First-principles data

Q: What does optB88-vdW give for a (100)-oriented BaI4 surface [P-1, no. 2] (thickness t = 11.5 Å)?
A: The electron affinity χ is 4.4 eV.

Q: What does r2SCAN give for a (11-20)-oriented Si4CGe3 surface [P3m1, no. 156] (thickness t = 7.4 Å)?
A: The electron affinity χ is 4.4 eV.

Q: What does HLE16 give for a (100)-oriented GaTaO4 surface [I4_1md, no. 109] (thickness t = 9.8 Å)?
A: The electron affinity χ is 7.0 eV.

Q: What does BEEF-vdW give for a (010)-oriented InGaAl3Sb5 surface [Cm, no. 8] (thickness t = 8.8 Å)?
A: The electron affinity χ is 4.1 eV.

Task: estimate the HSEsol result for the (100) surface of GaAl4AsSb4 [Imm2] (6.4 Å film).
Answer: electron affinity χ 4.8 eV

Q: What does LDA give for a 2D sheet of As2Se3 [P-3m1, no. 164] (2L)?
A: The electron affinity χ is 4.8 eV.

Task: estimate the MS1 result for a 2D sheet of HfZr2S6.
Answer: electron affinity χ 5.1 eV

Q: What does r2SCAN+rVV10 give for a (010)-oriented PbN3Br surface [Pnma, no. 62] (thickness t = 4.2 Å)?
A: The electron affinity χ is 3.2 eV.

Task: estimate the optPBE-vdW result for a (100) slab of Sr2NiO3Cl (thickness ≈ 8 Å, Mn substituted for the outermost Ni).
Answer: electron affinity χ 3.9 eV

Task: estimate the PBEsol result for the (110) surface of rutile MgF2 [P42/mnm] (9.8 Å film).
Answer: electron affinity χ 2.9 eV

Task: estimate the BEEF-vdW result for a (010)-oriented MgHgZnTe3 surface [Cm, no. 8] (thickness t = 8.9 Å).
Answer: electron affinity χ 4.0 eV

Task: estimate the mBEEF result for a (101)-oriented La2PdO2 surface [I4/mmm, no. 139] (thickness t = 11.3 Å).
Answer: electron affinity χ 2.0 eV

Task: estimate the r2SCAN+D3(BJ)-ATM result for the (11-20) surface of Ga4NP2Sb [P3m1] (7.6 Å film).
Answer: electron affinity χ 4.0 eV

Task: estimate the HSE06 result for the (010) surface of Mg2TaN3 [C2/m] (4.6 Å film).
Answer: electron affinity χ 4.5 eV

Task: estimate the PBEsol result for a 2D sheet of ordered Sb2S0.5Te2.5 [Cm, no. 8] (1-layer slab) (remark: doubtful).
Answer: electron affinity χ 4.3 eV

Task: estimate the HSEsol result for a 2D sheet of ordered GeSe0.5Te0.5 [R3m, no. 160] (1-layer slab) (remark: doubtful).
Answer: electron affinity χ 3.3 eV